{"compound": "Au7InSn2Sb2", "space_group": "Fmmm, orthorhombic", "system": "Ga substituting for Au (6-fold site), 1/14 substitution", "method": "DFT-r2SCAN", "remark": "doubtful", "substitution energy [eV]": 0.2}
{"compound": "Ba2Pt3CuGe4", "space_group": "C222, orthorhombic", "system": "Co substituting for Pt (4-fold site), 1/9 substitution", "method": "MACE-MPA-0 (machine-learned potential)", "substitution energy [eV]": 1.3}
{"compound": "Zr5Al2Sn", "space_group": "Fmmm, orthorhombic", "system": "Ti substituting for Zr (14-fold site), 1/20 substitution", "method": "r2SCAN+SOC", "remark": "doubtful: it includes the strain energy of another functional's geometry", "substitution energy [eV]": 0.3}
{"compound": "La2PtAs2", "space_group": "P63/mmc, hexagonal", "system": "Bi substituting for As (6-fold site), 1/12 substitution", "method": "PET-OMAD-S (machine-learned potential)", "substitution energy [eV]": 1.0}
{"compound": "PdCu4Sb", "space_group": "F-43m, cubic", "system": "Li substituting for Cu, 1/16 substitution", "method": "DFT-HSE06", "substitution energy [eV]": -0.5}
{"compound": "cubic palladium diselenide", "system": "Li substituting for Pd, 1/8 substitution", "method": "DFT-PBEsol", "substitution energy [eV]": -1.1}
{"compound": "ScRhIn5", "space_group": "P4/mmm, tetragonal", "system": "Nb substituting for Sc, 1/4 substitution", "method": "GAM", "remark": "doubtful: it includes the strain energy of another functional's geometry", "substitution energy [eV]": 1.8}
{"compound": "corundum-type indium sulfide", "system": "Pt substituting for In, 1/12 substitution", "method": "vdW-DF-C09", "remark": "doubtful: it includes the strain energy of another functional's geometry", "substitution energy [eV]": 1.4}
{"compound": "Gd7RuI12", "space_group": "R-3, rhombohedral", "system": "La substituting for Gd (6-fold site), 1/14 substitution", "method": "DFT-PBEsol", "substitution energy [eV]": 0.0}
{"compound": "chalcopyrite zinc tin phosphide", "space_group": "I-42d, tetragonal", "system": "Na substituting for Sn, 1/8 substitution", "method": "DFT (LDA)", "remark": "doubtful: it includes the strain energy of another functional's geometry", "substitution energy [eV]": 1.8}
{"compound": "SiO2 (silica)", "space_group": "I-42d, tetragonal", "system": "Au substituting for Si, 1/16 substitution", "method": "DFT-PBEsol", "substitution energy [eV]": 11.8}
{"compound": "tetragonal SrTiO3", "space_group": "I4/mcm", "system": "Ag substituting for Ti, 1 in 8", "method": "DFT-HSE06", "substitution energy [eV]": 12.9}